Simulation summary

At the DD-PBE0 on HSE06 geometries level, the Be–vacancy pair (Be_C–Va_C) in cubic diamond (carbon) (charge -1, spin 1/2, about Cs symmetry, nucleus: C with 4 C at 1.53 to 1.54 Å, 2.43 Å from the atom with the most spin, mean of 2 alike) shows an isotropic ¹³C hyperfine coupling a of 25.7 MHz, an axial ¹³C hyperfine coupling b (A∥ = a + 2b) of 4.13 MHz and a net spin on the atom (in its Voronoi cell) of 0.031 electrons.